| Crystal | Space group | System | Method | Remark | Conduction band minimum below the vacuum level [eV] |
|---|---|---|---|---|---|
| RhPCl2 | P3m1 | 2D sheet, N = 3 layers | r2SCAN+D3(BJ) | doubtful | 6.87 |
| CuAsSe2 | Pnma | 2D sheet, 1L nanosheet | HSE12s+SOC | - | 4.46 |
| Hf4SnS10 | C2/m | 2D sheet, N = 2 layers | rev-vdW-DF2 | - | 5.70 |
| MgGeO3 | - | (110) film, about 8 Å thick | DFT-LDA | - | 4.62 |
| RbK2Cl3 | Immm | (010) surface, film 12.7 angstroms in thickness | PBE0@PBE | - | 0.67 |
| Sc2Te3 (scandium(III) telluride) | P2_1/m | (010) surface, film 8.1 angstroms in thickness | DFT-LDA | - | 4.67 |
| BaGaAlTe4 | P4/nbm | (100) surface, 12.6 Å film | BEEF-vdW | - | 4.31 |
| BaOsFeO6 | P312 | (11-20) surface, film 7.6 angstroms in thickness | DFT (PBEsol) | - | 5.18 |
| In4AlP2Sb3 | C2 | (100) surface, film 9.7 angstroms in thickness | HSE12s+SOC | - | 3.25 |
| K2AgVS4 | Fddd | (010) surface, film 12.8 angstroms in thickness | HSE06 hybrid DFT | - | 3.45 |
| Ca2ZrO4 | Pbam | (010) surface, film 14.7 angstroms in thickness | DFT (PBEsol) | - | 1.46 |
| Ca2CdI6 | C2/m | sheet, 1 layer | HISS | - | 3.36 |
| SnSe2 (tin diselenide) | - | 2D sheet | TASK | - | 4.92 |
| LiBa2AgP2 | P-6m2 | (11-20) surface, film 6.7 angstroms in thickness | WC | - | 2.29 |
| RbNaPb2As2 | P3m1 | (11-20) surface, 8.5 Å film | HISS | - | 2.89 |
| Al2PAs | P-6m2 | (11-20) surface, film 9.1 angstroms in thickness | DFT (PBEsol) | - | 4.20 |